DFT results

At the HSE level, BeCu₂GeTe₄ (space group I4̄2m, no. 121) shows an atomic volume of 25.8 Å³ per atom.

At the PET-OMAD-S (machine-learned potential) level, HgCd2S2Se (space group R3m) (on the lattice of HgMg2S2Se) (remark: without LO-TO splitting) shows a highest-frequency Γ mode without LO–TO splitting of 300 cm-1.